tetragonal Fe$_{5}$Ni$_{2}$ (I4/mmm, No. 139) by r2SCAN meta-GGA => formation energy per atom -0.04 eV atom⁻¹